When AuCuGa2O4 [P-6m2] (on the lattice of AgCuGa2O4) is calculated with MACE-MPA-0 (machine-learned potential), the lowest Γ-point phonon frequency excluding acoustic modes (imaginary reported as negative) is 46.33 cm^-1. When Ca4 O1 S3 [Pmn21] is calculated with DFT (PBEsol), the lowest Γ-point phonon frequency excluding acoustic modes (imaginary reported as negative) is 41.73 cm^-1. When NbTe [P63/mmc] is calculated with r2SCAN meta-GGA, the lowest Γ-point phonon frequency excluding acoustic modes (imaginary reported as negative) is 122.0 cm^-1. When Mg5TiSn2 [C222] (on the lattice of Mg5TiAl2) is calculated with DFT (PBEsol), the lowest Γ-point phonon frequency excluding acoustic modes (imaginary reported as negative) is 83.58 cm^-1. When O3 Si1 Sr1 [Pm-3m] (P = 5 GPa) is calculated with DFT (PBEsol), the lowest Γ-point phonon frequency excluding acoustic modes (imaginary reported as negative) is 254.3 cm^-1, the ⟨ε_∞⟩ is 3.954, the polarization-averaged long-wavelength refractive index is 1.988 and the optical birefringence (extraordinary minus ordinary) is 0.000. As measured, O3 Si1 Sr1 (monoclinic) at ambient pressure has a refractive index of 1.599 (at 589 nm, smaller of two listed indices). We ran MACE-MPA-0 (machine-learned potential) on Be1 Mn3 Ta2 [R-3m] and found that its lowest Γ-point phonon frequency excluding acoustic modes (imaginary reported as negative) is 96.69 cm^-1. When Bi2 Ge2 O5 [P-3m1] is calculated with rVV10, the lowest Γ-point phonon frequency excluding acoustic modes (imaginary reported as negative) is -225.7 cm^-1. We ran HSE06 hybrid DFT on Cs4AuHCl2 [P2/m] and found that its lowest Γ-point phonon frequency excluding acoustic modes (imaginary reported as negative) is 24.50 cm^-1. When Cd2 S2 Te1 Zn1 [I-4m2] is calculated with DFT (PBEsol), the lowest Γ-point phonon frequency excluding acoustic modes (imaginary reported as negative) is 33.63 cm^-1. When La2 O6 Sn1 Sr1 [R-3] is calculated with DFT-LDA, the lowest Γ-point phonon frequency excluding acoustic modes (imaginary reported as negative) is 117.2 cm^-1. We ran DFT (PBEsol) on Ag2 Sc1 Si2 [I4/mmm] and found that its lowest Γ-point phonon frequency excluding acoustic modes (imaginary reported as negative) is 82.37 cm^-1. When Ni1 Pd1 Si1 [P4/nmm] is calculated with HSE06 hybrid DFT, the lowest Γ-point phonon frequency excluding acoustic modes (imaginary reported as negative) is 128.1 cm^-1. When ordered Cd0.75Hg0.25S0.5Se0.5 [R3m] ((10-10) in-plane biaxial strain of +3%, no out-of-plane cell relaxation) is calculated with Stillinger-Weber (force field), the lowest Γ-point phonon frequency excluding acoustic modes (imaginary reported as negative) is 45.23 cm^-1. We ran HSE06 hybrid DFT on Nb2Ru [P-3m1] and found that its lowest Γ-point phonon frequency excluding acoustic modes (imaginary reported as negative) is 184.6 cm^-1. We ran AM05 on CrB-type VB and found that its lowest Γ-point phonon frequency excluding acoustic modes (imaginary reported as negative) is 297.5 cm^-1. We ran rVV10 on Re1 Se1 Te1 [P3m1] and found that its lowest Γ-point phonon frequency excluding acoustic modes (imaginary reported as negative) is 90.93 cm^-1.